SevenNet-l3i5 (machine-learned potential) predicts that intermetallic NbCo8 in No. 139 has a ΔEf of -0.04 eV/atom.

MACE-MPA-0 (machine-learned potential) gives intermetallic MgCo2Cd in No. 123 (remark: not the ground state; without LO-TO splitting) a maximum zone-center phonon frequency (no LO-TO splitting) of 287 cm^-1.